Simulation summary

1. HfC (space group I4/mmm), N substituting for C, under +1% of biaxial strain in the (001) plane, 25% N: DFT (PBEsol) a-axis length 3.289 angstrom, c 4.554 angstrom, mean distance between the dopant and its 6 nearest neighbours 2.310 angstrom, relative change in volume per atom -0.706 %